Simulation summary

When the dissociation step Si<sub>2</sub>H<sub>6</sub>(ad) → 2 SiH<sub>3</sub>(ad) on Ir(111) initially covered with 3.1 × 10¹⁴ acac per cm² (1.61 nm² cell, acac: acetylacetonate) is calculated with rev-vdW-DF2 (remark: this method missed its lab check on clean surfaces' barriers; it may split as it lands; the layer has a lower arrangement that the search missed; the layer rearranges into a higher form than its reference, and a lower one may exist; the search may have missed a lower arrangement of the layer; the path may rise further; only an estimate, as no saddle converged), the activation energy from the adsorbed reactant is 0.56 eV. We ran r2SCAN+rVV10//rev-vdW-DF2 on the reaction Ru(acac)2(CO)<sub>2</sub>* → Ru(CH<sub>3</sub>C(O)CHC(CH<sub>2</sub>)O)(acac)(CO)<sub>2</sub>* + H* on Ru(0001) precovered with 23.9 B per nm² (1.59 nm² cell, acac: acetylacetonate) (remark: the same calculation in rev-vdW-DF2 missed its lab check on clean surfaces' barriers; the surface itself rearranges; the search may have missed a lower arrangement of the layer) and found that its activation energy from the adsorbed reactant is 1.39 eV, its transition-state energy referenced to the vapour-phase reactant is -0.70 eV and its transition-state energy relative to that on the clean surface, both referenced to the gas phase is 2.95 eV. When the dissociation of adsorbed HfI<sub>2</sub> into adsorbed HfI and I on the Hf/N-terminated HfN(100) surface is calculated with rev-vdW-DF2 (remark: this method missed its lab check; the saddle has no imaginary mode on a rigid slab), the activation energy from the adsorbed reactant is 0.84 eV. We ran rev-vdW-DF2 on the reaction Ru(tmm)(CO)3* → Ru(CH2C(CH)CH2)(CO)3* + H* on Al-terminated RuAl(100) precovered with 3.1 CH3CH(CH2)CH3 per nm² (1.61 nm² cell, tmm: trimethylenemethane) (remark: this method missed its lab check on clean surfaces' barriers) and found that its activation energy from the adsorbed reactant is 1.34 eV, its transition-state energy referenced to the vapour-phase reactant is 0.35 eV and its transition-state energy relative to that on the clean surface, both referenced to the gas phase is 0.59 eV. We ran optB88-vdW//rev-vdW-DF2 on the reaction Cu(hfac)(cod)* → Cu(CF3C(O)CC(CF3)O)(cod)* + H* on Al-terminated θ-CuAl2(001) precovered with 3.8 C2H5 per nm² (1.83 nm² cell, cod: 1,5-cyclooctadiene, hfac: hexafluoroacetylacetonate) (remark: the same calculation in rev-vdW-DF2 missed its lab check on clean surfaces' barriers; the layer rearranges into a higher form than its reference, and a lower one may exist; an adsorbed state may be short-lived; it may split as it lands; the surface itself rearranges) and found that its activation energy from the adsorbed reactant is 2.46 eV. We ran r2SCAN+rVV10//rev-vdW-DF2 on the decomposition of surface-bound NH<sub>3</sub> to surface-bound NH<sub>2</sub> and H on Mo(321) with 14.4 coadsorbed NH per nm² (surface cell area 1.11 nm²) (remark: the same calculation in rev-vdW-DF2 missed its lab check on clean surfaces' barriers; the search may have missed a lower arrangement of the layer) and found that its activation energy from the adsorbed reactant is 0.42 eV, its E<sub>a</sub> of the reverse step, with the products adsorbed apart as the reference is 1.93 eV and its transition-state energy relative to that on the clean surface, both referenced to the gas phase is 0.29 eV. When the decomposition of Al(CH<sub>3</sub>)Cl<sub>2</sub>* to Al(CH<sub>3</sub>)Cl* + Cl* on the Al/Co termination of CoAl(110) in the presence of preadsorbed aluminum (13.2 atoms/nm²) (surface cell area 0.91 nm²) is calculated with r2SCAN+rVV10//rev-vdW-DF2 (remark: the same calculation in rev-vdW-DF2 missed its lab check on clean surfaces' barriers; a bond is so stretched that an adsorbate may be little more than its pieces; the saddle has no imaginary mode on a rigid slab; the slab's lower magnetic state isn't used; a reactant or product has no intact minimum; further bonds break past the saddle), the activation energy from the adsorbed reactant is 0.28 eV. When the cyclo[C(CH<sub>3</sub>)(SiH<sub>3</sub>)CHCHCHCH]* → cyclo[C(CH<sub>3</sub>)(SiH<sub>2</sub>)CHCHCHCH]* + H* step on ZrSi<sub>2</sub>(021) (Si termination, axes c < a < b) is calculated with r2SCAN+rVV10//rev-vdW-DF2 (remark: the same calculation in rev-vdW-DF2 missed its lab check), the activation energy from the adsorbed reactant is 0.25 eV and the transition-state energy referenced to the vapour-phase reactant is -1.21 eV. We ran optB88-vdW//rev-vdW-DF2 on the reaction cyclo[CH(SiH3)CHCHCHCH]* → cyclo[CH(SiH2)CHCHCHCH]* + H* on Si-terminated HfSi(210) (axes b < c < a) (remark: the same calculation in rev-vdW-DF2 missed its lab check; the saddle has no imaginary mode on a rigid slab) and found that its activation energy from the adsorbed reactant is 0.32 eV and its transition-state energy referenced to the vapour-phase reactant is -1.56 eV. We ran rev-vdW-DF2 on the reaction O3* → O2* + O* on Rh(211) precovered with 1.7 hfac per nm² (1.78 nm² cell, hfac: hexafluoroacetylacetonate) (remark: this method missed its lab check on clean surfaces' barriers; it may split as it lands; the layer has a lower arrangement that the search missed; the search may have missed a lower arrangement of the layer) and found that its activation energy from the adsorbed reactant is 0.01 eV. When the reaction Me-amd* → CH3NC(CH3)NCH2* + H* on Cu(111) (Me-amd: N,N'-dimethylacetamidinate) is calculated with RPBE//rev-vdW-DF2, the activation energy from the adsorbed reactant is 1.39 eV. We ran r2SCAN+rVV10//rev-vdW-DF2 on the fragmentation of adsorbed Al(C<sub>2</sub>H<sub>5</sub>)F into AlF and C<sub>2</sub>H<sub>5</sub> adspecies on Al-terminated NiAl(100) (remark: the same calculation in rev-vdW-DF2 missed its lab check) and found that its activation energy from the adsorbed reactant is 0.58 eV. We ran r2SCAN+rVV10//rev-vdW-DF2 on the surface reaction SiH<sub>3</sub>Cl* → SiH<sub>2</sub>Cl* + H* on silicon-terminated TaSi<sub>2</sub>(10-12) precovered with 7.9 CH<sub>3</sub>O/nm² (surface cell area 1.53 nm²) (remark: the same calculation in rev-vdW-DF2 missed its lab check on clean surfaces' barriers; the surface itself rearranges; an adsorbed state may be short-lived; it may split as it lands; the layer has a lower arrangement that the search missed; the saddle has no imaginary mode on a rigid slab; the search may have missed a lower arrangement of the layer; may include a further rebuilding of the surface; the saddle is mainly another motion than the bond's breaking) and found that its activation energy from the adsorbed reactant is 0.36 eV. When the reaction SiH3CH3* → CH3* + SiH3* on Ni/Si-terminated NiSi(111) precovered with 1.9 (Cp) per nm² (1.54 nm² cell) is calculated with r2SCAN+rVV10//rev-vdW-DF2 (remark: the same calculation in rev-vdW-DF2 missed its lab check on clean surfaces' barriers; an adsorbed state may be short-lived; only an estimate, as no saddle converged), the activation energy from the adsorbed reactant is 0.80 eV. When the reaction SiH4* → SiH3* + H* on Co/Si-terminated CoSi(100) precovered with 13.7 Si per nm² (1.17 nm² cell) is calculated with r2SCAN+rVV10//rev-vdW-DF2 (remark: the same calculation in rev-vdW-DF2 missed its lab check on clean surfaces' barriers; the slab's lower magnetic state isn't used), the activation energy from the adsorbed reactant is 0.64 eV, the E<sub>a</sub> of the reverse step, with the products adsorbed apart as the reference is 1.72 eV and the transition-state energy referenced to the vapour-phase reactant is 0.38 eV. When the reaction Al(C2H5)(EtCp)* → Al(C2H5)* + (EtCp)* on Al-terminated Ni2Al3(10-11) is calculated with optB88-vdW//rev-vdW-DF2 (remark: the same calculation in rev-vdW-DF2 missed its lab check; an adsorbate's ring lies on the surface, and has nearly left its metal; the saddle has no imaginary mode on a rigid slab; the barrier may be too low, as DFT didn't follow the whole path), the activation energy from the adsorbed reactant is 0.01 eV. When WO<sub>2</sub>Cl<sub>2</sub>* → WOCl<sub>2</sub>* + O* on H-precovered, Si-terminated tetragonal WSi<sub>2</sub>(112) (7.2 H/nm²) (surface cell area 1.24 nm²) is calculated with optB88-vdW//rev-vdW-DF2 (remark: the same calculation in rev-vdW-DF2 missed its lab check on clean surfaces' barriers; the layer rearranges into a higher form than its reference, and a lower one may exist), the activation energy from the adsorbed reactant is 0.88 eV. We ran rev-vdW-DF2 on I transfer from adsorbed SiCl<sub>3</sub>I to the Si/Ti-terminated C54-TiSi<sub>2</sub>(131) surface (unit cell with a < b < c) to give SiCl<sub>3</sub>* and I* (remark: this method missed its lab check; an adsorbate has partly split; it probably has a faster way to split) and found that its activation energy from the adsorbed reactant is 0.19 eV. When the surface reaction HCOOH_ads → HCO_ads + OH_ads over Pt(111) is calculated with RPBE//rev-vdW-DF2, the activation energy from the adsorbed reactant is 1.13 eV and the transition-state energy referenced to the vapour-phase reactant is 1.16 eV. We ran optB88-vdW//rev-vdW-DF2 on the reaction Ni(CH2CHCH2)(Cp)* → Ni(CH2CHCH2)* + (Cp)* on Ni-terminated δ-Ni2Si(100) (axes b < a < c) precovered with 4.8 I per nm² (surface cell area 1.05 nm²) (remark: the same calculation in rev-vdW-DF2 missed its lab check on clean surfaces' barriers; the layer rearranges into a higher form than its reference, and a lower one may exist) and found that its activation energy from the adsorbed reactant is 1.12 eV and its transition-state energy referenced to the vapour-phase reactant is 0.07 eV. We ran RPBE//rev-vdW-DF2 on the reaction HCl* → Cl* + H* on Ru/Si-terminated CsCl-type RuSi(110) precovered with 3.1 Cl per nm² (surface cell area 0.97 nm²) (remark: an adsorbed state may be short-lived; the reactant is unbound in this method, so this means little) and found that its activation energy from the adsorbed reactant is 0.07 eV. When adsorbed Al(CH<sub>3</sub>)<sub>2</sub> splitting into adsorbed Al(CH<sub>3</sub>) and CH<sub>3</sub> on the η2-CuAl(001) slab (Al/Cu-terminated, axes b < c < a) is calculated with RPBE//rev-vdW-DF2, the activation energy from the adsorbed reactant is 0.30 eV. When the reaction Ta(CH3)(NH)Cl2* → Ta(CH3)Cl2* + NH* on N-terminated ε-TaN(10-11) is calculated with optB88-vdW//rev-vdW-DF2 (remark: the same calculation in rev-vdW-DF2 missed its lab check; the saddle has no imaginary mode on a rigid slab; the barrier may be far too high, as the path may not begin at the reactant's lowest pose), the activation energy from the adsorbed reactant is 0.81 eV. We ran r2SCAN+rVV10//rev-vdW-DF2 on Al(C<sub>2</sub>H<sub>5</sub>)<sub>3</sub>* → Al(C<sub>2</sub>H<sub>5</sub>)<sub>2</sub>* + C<sub>2</sub>H<sub>5</sub>* on Al-terminated Al<sub>3</sub>Ti(110) with 2.9 N(CH<sub>3</sub>)<sub>2</sub> nm⁻² preadsorbed (surface cell area 1.4 nm²) (remark: the same calculation in rev-vdW-DF2 missed its lab check on clean surfaces' barriers; it may split as it lands) and found that its activation energy from the adsorbed reactant is 0.28 eV. We ran optB88-vdW//rev-vdW-DF2 on the reaction MoOI4* → MoI4* + O* on Si-terminated Mo5Si3(110) (remark: the same calculation in rev-vdW-DF2 missed its lab check; the barrier may be far too high, as the path may not begin at the reactant's lowest pose) and found that its activation energy from the adsorbed reactant is 0.76 eV and its transition-state energy referenced to the vapour-phase reactant is -3.65 eV. We ran rev-vdW-DF2 on the reaction Ni(tmeda)Cl2* → NiCl2* + tmeda* on Ni(111) (tmeda: tetramethylethylenediamine) (remark: this method missed its lab check; the barrier may be far too high, as the path may not begin at the reactant's lowest pose; it probably has a faster way to split; only an estimate, as no saddle converged) and found that its activation energy from the adsorbed reactant is 0.27 eV and its transition-state energy referenced to the vapour-phase reactant is -1.94 eV. We ran rev-vdW-DF2 on Al(CH<sub>3</sub>)<sub>2</sub>Cl* dissociation to Al(CH<sub>3</sub>)<sub>2</sub>* and Cl* on the Al/Ir-terminated IrAl(110) surface at a preadsorbed CH<sub>2</sub>CHCH<sub>2</sub> coverage of 2.9 nm⁻² (surface cell area 1.02 nm²) (remark: this method missed its lab check on clean surfaces' barriers; the layer rearranges into a higher form than its reference, and a lower one may exist) and found that its activation energy from the adsorbed reactant is 1.25 eV and its transition-state energy referenced to the vapour-phase reactant is -0.51 eV. We ran optB88-vdW//rev-vdW-DF2 on the reaction Mo((CH3)3CN)2(N(CH3)2)* → Mo((CH3)3CN)(N(CH3)2)* + (CH3)3CN* on Mo/Si-terminated tetragonal MoSi2(110) (remark: the same calculation in rev-vdW-DF2 missed its lab check; the saddle has no imaginary mode on a rigid slab) and found that its activation energy from the adsorbed reactant is 0.72 eV. When the reaction Ti(CH3)(Cp)* → Ti(CH3)* + (Cp)* on Si/Ti-terminated Ti5Si3(0001) is calculated with optB88-vdW//rev-vdW-DF2 (remark: the same calculation in rev-vdW-DF2 missed its lab check; the program warned about an electronic state; the saddle has no imaginary mode on a rigid slab), the activation energy from the adsorbed reactant is 0.80 eV.